First-principles data

Compound  System  Theory  Remark  Result
short-circuited W(110)/Hf0.5Zr0.5O2(001)/W(110) capacitor with a polar Pca2_1 film  8 cation planes thick, ordered alloy, bcc W strained to fit the film, abrupt single-domain model, polarization counted from cubic fluorite, with 1/6 O removed for each outermost cation at its top interface, polarized away from the top interface  LDA on r2SCAN+rVV10 geometries  not checked against measurements  internal electric field along the film normal (positive along the polarization) 2.8 MV/cm
short-circuited W(110)/HfO2(001)/W(110) capacitor with a polar Pca2_1 film  8 cation planes thick, bcc W strained to fit the film, abrupt single-domain model, polarization counted from cubic fluorite, with 1/2 O added for each outermost cation at its top interface, polarized toward the top interface  TASK on r2SCAN+rVV10 geometries  not checked against measurements  internal electric field along the film normal (positive along the polarization) 1.9 MV/cm
shorted metal-ferroelectric-metal structure of Pca2_1 Hf0.5Zr0.5O2(001) with Ti-terminated TiN(111) as top and bottom electrodes  8 cation planes thick, ordered alloy, rock-salt TiN strained to fit the film, abrupt single-domain model, polarization counted from cubic fluorite, with 1/2 N added for each outermost cation at its top interface, polarized away from the top interface  PBEsol on r2SCAN+rVV10 geometries  not checked against measurements; the film became distorted at an interface  internal electric field along the film normal (positive along the polarization) -4.3 MV/cm
wurtzite-type Zn0.67Mg0.33O(0001) capacitor with Al-terminated RhAl(001) electrodes at zero bias  8 cation planes thick, ordered alloy with zigzag chains of the rarer cation, CsCl-type RhAl strained to fit the film, single domain  RPBE on r2SCAN+rVV10 geometries  not checked against measurements; the electrode is strained by up to 5.8%; an interface reacted; a band edge is near the Fermi level in r2SCAN+rVV10, so carriers may spill into the film  internal electric field along the film normal (positive along the polarization) 2.9 MV/cm
T-phase (P4mm) PbTiO3 (001) layer between two grounded Cu (001) contacts  16 cation planes thick, ending in TiO2 below and PbO above, fcc Cu strained to fit the film, abrupt single-domain model, polarized toward the top interface, reached by spontaneous reversal from the opposite polarity  PBEsol on r2SCAN+rVV10 geometries  not checked against measurements; the electrode is strained by up to 8.7%; a band edge is near the Fermi level in r2SCAN+rVV10, so carriers may spill into the film  internal electric field along the film normal (positive along the polarization) -2.0 MV/cm
shorted capacitor of wurtzite Al0.67Sc0.33N (0001) on Ti-ended TiN(111) and under W(110)  8 cation planes thick, ordered alloy with zigzag chains of the rarer cation, rock-salt TiN and bcc W strained to fit the film, abrupt single-domain model, polarized toward the top interface  r2SCAN+rVV10  not checked against measurements; the bottom electrode is strained by up to 5.6%  internal electric field along the film normal (positive along the polarization) 4.7 MV/cm
ferroelectric orthorhombic (Pca2_1) Hf0.5Zr0.5O2(111) sandwiched between short-circuited Pt(111) electrodes  6 cation planes thick, ordered alloy, fcc Pt strained to fit the film, abrupt single-domain model, polarization counted from cubic fluorite, with La in place of all the outermost cations and 1/2 O removed for each outermost cation at its top interface, polarized toward the top interface  r2SCAN+rVV10  not checked against measurements; an electrode reconstructed  internal electric field along the film normal (positive along the polarization) 3.6 MV/cm
short-circuited Ru(0001)/HfO2(111)/Ru(0001) capacitor with a polar Pca2_1 film  6 cation planes thick, hcp Ru strained to fit the film, abrupt single-domain model, polarization counted from cubic fluorite, with 1/2 O removed and 1/2 N added for each outermost cation at its top interface, polarized toward the top interface  TASK on r2SCAN+rVV10 geometries  not checked against measurements  internal electric field along the film normal (positive along the polarization) -1.0 MV/cm
a shorted capacitor of tetragonal (P4mm) PbZr0.5Ti0.5O3 (001) between O-ended IrO2(101) electrodes  11 cation planes thick, ending in PbO, ordered alloy, rutile IrO2 strained to fit the film, single domain  TASK on r2SCAN+rVV10 geometries  not checked against measurements; the electrode is strained by up to 5.9%; an interface reacted  internal electric field along the film normal (positive along the polarization) -2.8 MV/cm
wurtzite-type Al0.67Sc0.33N(0001) capacitor with Ti-terminated TiN(111) electrodes at zero bias  8 cation planes thick, ordered alloy with zigzag chains of the rarer cation, rock-salt TiN strained to fit the film, single domain, with Ga in place of all the outermost cations at its top interface, polarized away from the top interface  r2SCAN+rVV10  not checked against measurements; the electrode is strained by up to 5.6%; an interface reacted; carriers spilled into the film in r2SCAN+rVV10, so barriers and fields reflect a pinned band edge, not the interface  internal electric field along the film normal (positive along the polarization) 14.9 MV/cm
ZrO2(100) thin-film capacitor (tetragonal P42/nmc phase, Ir(110) electrodes, short-circuited)  8 cation planes thick, clamped to the polar phase's lattice, pseudocubic indices, fourfold axis in the plane along the polar phase's long axis, fcc Ir strained to fit the film, abrupt single-domain model  TASK on r2SCAN+rVV10 geometries  not checked against measurements  magnitude of the film's internal electric field along the surface normal 0.4 MV/cm
short-circuited Ru(0001)/Hf0.5Zr0.5O2(111)/Ru(0001) capacitor with a polar Pca2_1 film  6 cation planes thick, ordered alloy, hcp Ru strained to fit the film, abrupt single-domain model, polarization counted from cubic fluorite, with Mo in place of all the outermost cations and 1 O added for each outermost cation at its top interface, polarized toward the top interface  TASK on r2SCAN+rVV10 geometries  not checked against measurements; rough, as the potential in the film isn't linear; the film became distorted at an interface  internal electric field along the film normal (positive along the polarization) 2.9 MV/cm